| Crystal | Symmetry | Functional | Volume [Å³/atom] |
|---|---|---|---|
| Ga3InAs4 | Pmm2, orthorhombic | vdW-DF3-opt2 | 24 |
| IrCsS2 | R3m, rhombohedral | GGA-PBEsol | 22 |